DFT results

Sc3InN4 [Pm-3m], P = 2.5 GPa
functional: r²SCAN
unit cell dimension a: 4.535 angstrom
ρ: 5.441 g/cm³
mean NN distance: 2.268 angstrom
distance from scandium to the closest atom in its first coordination shell: 2.268 angstrom
maximum first-shell bond length around scandium: 2.268 angstrom
volume strain ε_V: -1.205 %

Y2ScInN4 [P4/mmm], -0.5% biaxial strain in the (001) plane
functional: r²SCAN
unit cell dimension a: 4.744 angstrom
unit cell dimension c: 4.759 angstrom
ρ: 6.101 g/cm³
mean NN distance: 2.372 angstrom
distance from yttrium to the closest atom in its first coordination shell: 2.372 angstrom
maximum first-shell bond length around yttrium: 2.380 angstrom